First-principles data

- SiC in P-6m2, no. 187, 1 GPa: r2SCAN0 calculated E_g^dir 3.624 eV [observed: SiC (cubic, F-43m) at ambient pressure: smallest direct gap 6.0 eV (300 K)]
- La6Sb3Se2S in C2/m, no. 12: PBEsol longitudinal acoustic velocity (polycrystalline average) 4.222 km/s, polycrystalline shear wave velocity 2.354 km/s, Debye temperature Θ_D from the average sound velocity 250.6 K
- Si7C in I-42m, no. 121, 10 GPa: r2SCAN calculated band gap E_g 0.5 eV
- LiNbIrTl in F-43m: revPBE0 calculated E_g^dir 2.231 eV
- Ti2W2CN in Imm2, no. 44: LDA average volume per atom 12 Å³/atom
- In2Te in P-3m1, no. 164: BEEF-vdW enthalpy of formation -0.2 eV/atom [observed: In2Te (phase not stated): formation enthalpy -19.1 kcal/mol (298 K)]
- Mg4TiSiO8 in F-43m, no. 216: PBEsol hole effective mass (harmonic mean over directions) 2.160 m_e, Hill shear modulus 94.37 GPa, E_Hill 239.1 GPa, highest Γ-point phonon frequency of the simulation cell 802.5 1/cm, enthalpy of mixing ΔH_mix from the Fd-3m end members Mg2SiO4 and Mg2TiO4 11.92 meV/atom, Poisson's ratio (Voigt–Reuss–Hill average) 0.267
- YCuOSe in P4/nmm, no. 129, 5 GPa: HSE06 average volume per atom 16 Å³/atom
- Na2MgSiSe4 in I-42m, on the lattice of Na2CdSiSe4: N12 (remark: without LO-TO splitting) highest phonon wavenumber at q = 0 (without LO–TO splitting) 414 1/cm
- TiRuCoGa in F-43m, no. 216, 2 GPa: HISS (remark: without LO-TO splitting) highest phonon wavenumber at q = 0 (without LO–TO splitting) 292 1/cm
- Be2Si2P3Bi in C2, no. 5: N12 (remark: without LO-TO splitting) highest phonon wavenumber at q = 0 (without LO–TO splitting) 632 1/cm
- W2ZnSe4 in Fd-3m, no. 227: PBEsol lowest q = 0 optical phonon frequency ν_opt (minus sign if imaginary) -256.4 1/cm
- GaBiTe2 in R-3m: AM05 (remark: doubtful: the gap is so narrow that the bands may be crossed or inverted) calculated band gap E_g 0.0 eV
- LiAuMoO4 in I-4: PBEsol+U (remark: doubtful) hole effective mass (harmonic mean over directions) 2.869 m_e
- PbGe7 in I-42m: r2SCAN density of states within about 0.2 eV of the Fermi energy 0.022 states/eV per atom
- Na3SbSe4 in I-42m, no. 121: MACE-MPA-0 (machine-learned potential) enthalpy of formation -0.7 eV/atom
- Na2UO4 in I4/mmm, no. 139: BLYP (remark: doubtful: it includes the strain energy of another functional's geometry) enthalpy of formation -2.8 eV/atom [observed: Na2UO4 (rhomb): formation enthalpy -1889.5 kJ/mol (298 K)]
- Fe8Co2InSn in I4/mmm, no. 139: HSE06 (remark: doubtful: it relaxed to a cell whose proportions differ from the given one's by over 8%) calculated band gap E_g 0.0 eV
- PtAgCu in P3m1, no. 156: PBEsol Debye temperature Θ_D from the average sound velocity 295.1 K
- Fe2Co in I4/mmm, no. 139, 16 GPa: HSE06 lowest q = 0 optical phonon frequency ν_opt (minus sign if imaginary) 278.1 1/cm
- HfSi4C3Ge2 in Cm, no. 8: r2SCAN enthalpy of formation 0.1 eV/atom
- SnSi5N8 in Pm: PBEsol static dielectric constant 10
- TaMo3Ru4Au4 in Imm2, no. 44: vdW-DF-C09 density of states within about 0.4 eV of the Fermi energy 0.734 states/eV per atom
- Na2MgI4 in I4/mmm, no. 139: BLYP average volume per atom 42 Å³/atom
- Sc3CoAu2 in P4/mmm: r2SCAN enthalpy of formation -0.7 eV/atom
- LiHf2N3 in P-3m1: RPA@r2SCAN enthalpy of formation -1.6 eV/atom
- Cs2CdSe2 in Ibam, no. 72: PBEsol average high-frequency dielectric constant 4.519, n_avg (long-wavelength limit, mean over directions) 2.126
- Na2Ta2SeS3 in P3m1, no. 156: PET-OMat-S (machine-learned potential) B_0 77 GPa
- Cd3Zn2Se4Te in Cm, no. 8: PBEsol lowest q = 0 optical phonon frequency ν_opt (minus sign if imaginary) 36.35 1/cm
- wurtzite GaN in P63mc, no. 186: r2SCAN highest Γ-point phonon frequency of the simulation cell 697.9 1/cm
- ordered Mg0.5Zn0.5O in P-4m2, no. 115: HSE06 calculated band gap E_g 3.4 eV [observed: Mg0.5Zn0.5O (alloy): band gap 4.5 eV (film)]
- BiTe2 in P-1: SCAN+rVV10 enthalpy of formation -0.1 eV/atom